Formula; System; Theory; Remark; Vertical ionization energy [eV]; Vertical electron affinity (VEA) [eV]; EA_adiab [eV]; Vertical detachment energy (VDE) of the anion [eV]
gaseous SiOCl; name: chlorooxosilicon; ωB97M-V//ωB97X-D3(BJ); not checked against measurements; 10.21; 2.66; 3.22; 3.68